Calculated properties

Calculations on MgBeTe₂ (No. 10) with r2SCAN+rVV10 yield a volumetric mass density of 4.87 g/cm^3, an energy above the convex hull of competing phases of 177 meV atom⁻¹ and a cohesive energy of 3.25 eV/atom.
Calculations on Cu₂HfO₅ (No. 4) with r2SCAN meta-GGA yield a volumetric mass density of 6.90 g/cm^3, an energy above the convex hull of competing phases of 96 meV atom⁻¹, a cohesive energy of 5.26 eV/atom and a DOS at EF of 0.16 per eV per atom.
Calculations on CoNi₃Ge₂ (No. 11) with r2SCAN meta-GGA yield a volumetric mass density of 9.18 g/cm^3, an energy above the convex hull of competing phases of 42 meV atom⁻¹, a cohesive energy of 4.59 eV/atom and a DOS at EF of 0.42 per eV per atom.
With DFT (PBEsol), we obtain for La2MnGa10 (I4/mmm) a volumetric mass density of 6.97 g/cm^3, an energy above the convex hull of competing phases of 45 meV atom⁻¹ and a DOS at EF of 0.40 per eV per atom.
With r2SCAN meta-GGA, we obtain for CuIrO₂ (No. 47) a volumetric mass density of 10.43 g/cm^3, an energy above the convex hull of competing phases of 146 meV atom⁻¹, a cohesive energy of 4.77 eV/atom and a DOS at EF of 0.30 per eV per atom.
Calculations on VWCr₂ (No. 164) with r2SCAN meta-GGA yield a volumetric mass density of 10.11 g/cm^3, an energy above the convex hull of competing phases of 15 meV atom⁻¹, a cohesive energy of 4.93 eV/atom and a DOS at EF of 0.39 per eV per atom.
Calculations on Ni₂MoO₅ (No. 2) with r2SCAN+U yield a volumetric mass density of 5.51 g/cm^3 and an energy above the convex hull of competing phases of 118 meV atom⁻¹.
With r2SCAN meta-GGA, we obtain for ErMn₃B₂ (No. 191) a volumetric mass density of 8.14 g/cm^3, an energy above the convex hull of competing phases of 48 meV atom⁻¹ and a DOS at EF of 0.54 per eV per atom.
With r2SCAN meta-GGA, we obtain for Pt₂Au₂ZrO₅ (No. 6) a volumetric mass density of 12.13 g/cm^3, an energy above the convex hull of competing phases of 78 meV atom⁻¹, a cohesive energy of 5.15 eV/atom and a DOS at EF of 0.11 per eV per atom.
With r2SCAN meta-GGA, we obtain for CaHf₅Pd (No. 12) a volumetric mass density of 10.72 g/cm^3, an energy above the convex hull of competing phases of 56 meV atom⁻¹, a cohesive energy of 5.60 eV/atom and a DOS at EF of 0.71 per eV per atom.
With r2SCAN meta-GGA, we obtain for Mo₂N₃ (No. 36) a volumetric mass density of 4.57 g/cm^3, an energy above the convex hull of competing phases of 313 meV atom⁻¹, a cohesive energy of 5.34 eV/atom and a DOS at EF of 0.49 per eV per atom.
Calculations on ordered Sn₀.₅Si₀.₅P (No. 19) with r2SCAN+rVV10 yield a volumetric mass density of 4.13 g/cm^3, an energy above the convex hull of competing phases of 126 meV atom⁻¹, a cohesive energy of 3.85 eV/atom and a DOS at EF of 0.08 per eV per atom.